compound  symmetry  case  method  remark  result
MgAu2F8  C2/m  -  r2SCAN+rVV10  without LO-TO splitting  highest zone-center phonon frequency 616 cm-1
WAlScO6  P312  -  PBEsol  -  calculated band gap 2.82 eV
HgBeGe2P4  I-4  -  GW (G0W0@PBE)  -  calculated band gap 1.52 eV
InCrO2  R-3m  -  PBEsol  -  net magnetic moment 0.72 μB/atom
Ag5Hf  P4/mmm  (001) plane strained biaxially by +2%, remaining dimensions unchanged  PBEsol  -  calculated band gap 0.00 eV
Zn2AgMg  I-4m2  -  PBEsol  -  lowest optical phonon at the zone centre (negative if imaginary) 105.0 cm⁻¹; resistivity from phonons at 300 K (in the basal plane) 6.701 μΩ cm; resistivity from phonons at 300 K (along c) 9.308 μΩ cm; electron-phonon coupling constant λ 0.344; electrons' mean free path at 300 K 15.58 nm
Zn5BeS4Se2  P3m1  -  r²SCAN  -  formation energy -0.95 eV/atom
TlGaMgSe2Te2  C2  +3% shear deformation between [001] and [010]  AM05  -  calculated smallest direct gap 0.394 eV